Simulation summary

[r2SCAN+rVV10] lead antimonide PbSb in Cmcm, No. 63: D_calc = 8.81 g cm⁻³, ΔE vs. competing phases = 105 meV atom⁻¹, E_coh = 2.88 eV/atom, Fermi-level density of states = 0.60 per eV per atom
[DFT-r2SCAN] Rh3As2Se4 in Pbca, No. 61: D_calc = 7.94 g cm⁻³, ΔE vs. competing phases = 32 meV atom⁻¹, E_coh = 4.16 eV/atom, Fermi-level density of states = 0.52 per eV per atom
[r2SCAN+rVV10] intermetallic Cs2Sr7 in P-3m1, No. 164: D_calc = 2.62 g cm⁻³, E_coh = 1.65 eV/atom, Fermi-level density of states = 0.639 per eV per atom
[DFT-r2SCAN] Zr4NbMoC2N2 in Pmma, No. 51: D_calc = 7.39 g cm⁻³, ΔE vs. competing phases = 62 meV atom⁻¹, E_coh = 7.15 eV/atom, Fermi-level density of states = 0.32 per eV per atom
[DFT-r2SCAN] LiSr2ReO6 in I4/m: D_calc = 6.33 g cm⁻³, E_coh = 5.55 eV/atom
[DFT-r2SCAN] CaIr in I41/amd: D_calc = 7.96 g cm⁻³, ΔE vs. competing phases = 70 meV atom⁻¹, E_coh = 4.99 eV/atom, Fermi-level density of states = 0.30 per eV per atom
[DFT-r2SCAN] intermetallic ScPd4Cd3 in I4/mmm, No. 139: D_calc = 9.88 g cm⁻³, ΔE vs. competing phases = -7 meV atom⁻¹, E_coh = 3.57 eV/atom, Fermi-level density of states = 0.28 per eV per atom
[DFT-r2SCAN] chromium niobate in I41md, No. 109: D_calc = 5.33 g cm⁻³, ΔE vs. competing phases = 9 meV atom⁻¹, E_coh = 6.25 eV/atom
[DFT-r2SCAN] iron aluminum boride Fe7AlB6 in Amm2, No. 38: D_calc = 6.54 g cm⁻³, ΔE vs. competing phases = 16 meV atom⁻¹, E_coh = 5.51 eV/atom, Fermi-level density of states = 0.41 per eV per atom
[DFT-HSE06] Ag4SnGe3P4H12I8Br4 in P1, No. 1: D_calc = 3.68 g cm⁻³, ΔE vs. competing phases = -1 meV atom⁻¹
[DFT-r2SCAN] Ba8Lu3HfTa4O24 in Pm-3m, No. 221: D_calc = 8.29 g cm⁻³, ΔE vs. competing phases = 13 meV atom⁻¹, E_coh = 6.85 eV/atom, Fermi-level density of states = 0.11 per eV per atom
[DFT-r2SCAN] lithium aluminum tin fluoride LiAlSnF8 in P-1, No. 2: D_calc = 3.20 g cm⁻³, ΔE vs. competing phases = 62 meV atom⁻¹, E_coh = 4.57 eV/atom